[r2SCAN] Ir2Ba7O13 (P-1, no. 2): shear modulus = 29 GPa, Young's modulus = 77 GPa
[r2SCAN] Pt2Ni3Co (Pm, no. 6): shear modulus = 97 GPa, Young's modulus = 252 GPa